With r2SCAN+rVV10, we obtain for the reaction O-H* + O-Ta(NtBu)(NEt2)2* → (O)2Ta(NtBu)(NEt2)* + HNEt2 (later ligand exchange; following O-H* + Ta(NtBu)(NEt2)3 → O-Ta(NtBu)(NEt2)2* + HNEt2; the grafted Ta is bonded to one O of the surface) on non-crystalline Ta₂O₅ with 4.7 surface OH per nm² (slab model with a 1.27 nm² lateral cell) (remark: may be largely strain; one patch of a glass that a learned potential made; other bonds change too; the starting surface has a lower form) a length of the newly formed Ta-O bond in the product of 1.93 Å.